Simulation summary

We ran DFT (r2SCAN) on Sc6RuZn5 in Cmmm and found that its volume-normalized absorption cross section of a small nanosphere in water (400–700 nm) is 16 μm²/μm³ and its volume-normalized absorption cross section of a small nanosphere in water (700–1350 nm) is 8.3 μm²/μm³.

We ran DFT (r2SCAN) on RbCoZrS3 in P21/m and found that its electron effective mass for density of states calculations is 1.0 m_e, its CB effective density of states at 300 K is 2.5e+19 cm⁻³, its E(next same-spin CB) − E(lowest CB) is 0.24 eV, its valence-band hole effective mass is 5.8 m_e, its DOS effective mass m*_DOS (holes) is 10 m_e and its effective valence band density of states (300 K) is 8e+20 cm⁻³.